In-Sn compound In₂Sn₇ (No. 162) | r²SCAN | volume 27 Å³/atom
ZnBi2Se4 (R3m) | rev-vdW-DF2 | volume 30 Å³/atom
B2 In2 N3 Sb1 (No. 44) | PBEsol | energy of formation 0.1 eV/atom
Ba₂HfNbO₆ (barium hafnium niobium oxide) (No. 225), (111) biaxial strain, ε∥ = +3%, ε⊥ = 0 | PBEsol | density of states within about 0.2 eV of the Fermi level 0.243 states/eV per atom | energy relative to the unstrained cell 29.09 meV/atom | mean in-plane stress, positive in tension 10.80 GPa
Sc-Fe-In compound Sc₂FeIn (No. 123) | OFR2 | volume 18 Å³/atom
Hf3SnS7Se (P3m1) | r²SCAN+D3(BJ) | energy of formation -1.5 eV/atom
Ti₂Se (titanium selenide) (No. 194) | PET-MAD-S 1.6 (machine-learned potential) | shear modulus (Hill average) 69.62 GPa | Young's modulus (Hill average) 173.4 GPa | elastic constant C11 176.7 GPa | elastic constant C12 66.28 GPa | elastic constant C13 73.25 GPa | elastic constant C33 260.3 GPa
C₁₂H₂₀CoN₂O₁₂ (No. 12) | optB88-vdW | net moment 0.1 μB/atom
γ-indium(II) selenide (No. 160), uniaxial strain ∥ [1-100]: -2% | HSE06+D3 | mean transverse strain 0.514 %
AgCo₂GaTe₄ (silver cobalt gallium telluride) (No. 121) | SevenNet-0 (machine-learned potential) (remark: not the ground state; without LO-TO splitting) | top optical phonon 217 cm-1
BaMnAs (barium manganese arsenide) (No. 129) | r²SCAN+D3(BJ) (remark: doubtful: it includes the strain energy of another functional's geometry) | energy of formation -0.7 eV/atom
In3PAsSb (Pm), -2.4% uniaxial strain along [100] | PBEsol (remark: doubtful) | extinction coefficient at 589 nm 1.481
CoTi2Te4 (C2/m) | r²SCAN | density of states within about 0.2 eV of the Fermi level 0.744 states/eV per atom
Zr2GaB (R-3m) | r²SCAN | lattice constant a 3.471 Å | lattice constant c 20.37 Å | density 6.164 g/cm³ | mean distance to the nearest neighbour 2.524 Å
Co2 O4 Pd1 Si1 (No. 42), (001)-plane biaxial strain: +3% | LDA+U | largest spin moment on one atom 2.526 μB
V-Al compound V₂Al (No. 63) | PET-OMat-S (machine-learned potential) | elastic Debye temperature 419.5 K